Simulation summary

## α-cristobalite SiO2(101) with 4.9 F per nm², etch step (*O)3SiF + HF(g) + H2O(g) → (*O)2SiF2 + *OH + H2O(g) (HF breaking the Si-O back bond, with H2O as the proton's relay), 1.63 nm² cell
HSE06-D3(BJ)//r2SCAN+rVV10 results
computed electronic band gap of the thin slab prior to the step, with surface states included: 8.23 eV
energy of the highest occupied state of the initial slab, referenced to vacuum: -10.3 eV
E$_{LUMO}$ − E$_{vac}$ of the slab before reaction: -2.07 eV
computed gap between the highest occupied and lowest unoccupied levels of the thin slab, surface states included, after the step and loss of any gaseous product: 8.18 eV
highest occupied energy level of the slab relative to vacuum after the reaction step and removal of any gaseous product: -10.1 eV
E$_{LUMO}$ − E$_{vac}$ of the slab (after the step, any gaseous product desorbed): -1.91 eV

## Si(100)-(2×1), with one F on each dimer atom, etch step (*Si)2(*SiF)CF → the surface without it + CF2(g) (CF2 leaving, with its neighbour's F; C in place of the reacting Si atom), 1.18 nm² cell
HSE06-D3(BJ)//r2SCAN+rVV10 results
remark: its k-points omit Γ, so the gap may be too wide; the saddle covers only part of the step
computed HOMO–LUMO gap of the thin slab at the transition state, including surface states: 0.90 eV

## β-Si3N4(0001) with 6.0 NH2 and 6.0 NH per nm², etch step (*N)2(*NH)HfF + HF(g) → (*N)2HfF2···*NH2 (HF adding across the Hf-N back bond (to *NH); Hf in place of the reacting Si atom; the site also has a dative bond to *NH), 1.50 nm² cell
HSE06-D3(BJ)//r2SCAN+rVV10 results
computed electronic band gap of the thin slab prior to the step, with surface states included: 4.33 eV
energy of the highest occupied state of the initial slab, referenced to vacuum: -5.16 eV
E$_{LUMO}$ − E$_{vac}$ of the slab before reaction: -0.83 eV
computed HOMO–LUMO gap of the thin slab at the transition state, including surface states: 4.43 eV
computed bandgap of the thin slab with surface states in the adsorbed-product configuration: 4.52 eV